Compound	Space group	System	Method	Remark	Result
SnZr2Se3S3	P1	-	HSE06+D3(BJ)	-	calculated band gap 0.56 eV
ScPdGa	P6̄m2, No. 187	-	BEEF-vdW	-	calculated band gap 0.00 eV
Pt₈Ag	I4/mmm, No. 139	-	HSE12s	-	electronic density of states near the Fermi level (within about 0.4 eV) 0.820 states/eV per atom
Al₂B₂P₃Sb	R3m, No. 160	-	DFT (PBEsol)	doubtful	c-axis κ_lat at room temperature 13.93 W/(m K)
ZrAl3-type Pd₃In	-	-1% biaxial strain in the (100) plane	PET-MAD-S 1.6 (machine-learned potential)	-	strain energy 1.790 meV per atom; mean biaxial stress (tension positive) -1.835 GPa
RbLi₂BiBr₃Cl₃	P1, No. 1	-1% biaxial strain in the (100) plane	GW (G0W0 from r²SCAN)	-	calculated band gap 5.72 eV
Mg₂AgZn₃	R3̄m, No. 166	-	hybrid DFT (HSE06)	without LO-TO splitting	highest phonon wavenumber at q = 0 (without LO–TO splitting) 266 cm^-1
Mg2NiN2	C2/m	-1.5% biaxial strain in the (001) plane	MS-B86bl	-	electronic density of states near the Fermi level (within about 0.2 eV) 0.150 states/eV per atom
Ru₇Cu	Cmm2, No. 35	-	DFT (r2SCAN)	-	EPC constant λ 0.557; mean free path l_e of conduction electrons at room temperature 3.156 nm
Pb₄SnSTe₄	R3̄m, No. 166	-	PET-OMat-S (machine-learned potential)	-	second-order elastic constant C44 33.30 GPa; ν (Hill average) 0.289; longitudinal sound velocity v_l (polycrystalline) 2.965 km/s; transverse sound velocity v_t of the polycrystalline aggregate 1.615 km/s; θ_D^el 167.0 K
FeMn₃PtNi₄	Imm2, No. 44	-	MACE-MPA-0 (machine-learned potential)	not the ground state	transverse sound velocity v_t of the polycrystalline aggregate 2.809 km/s; θ_D^el 402.1 K
wurtzite-derived Mg₂PN₃	-	-	M06-2X	-	calculated smallest valence-to-conduction band gap at the same k-point 8.491 eV